First-principles data

| Crystal | System | Theory | max. C-O bond length (adsorbate) [Å] | max. Sc-C bond length (adsorbate) [Å] |
|---|---|---|---|---|
| Sc(CH3C(O)CHC(CH2)O)(acac) adsorbed on Sc/Si-terminated ScSi(010) (axes c < a < b) | acac: acetylacetonate | rev-vdW-DF2 | 1.36 | 2.39 |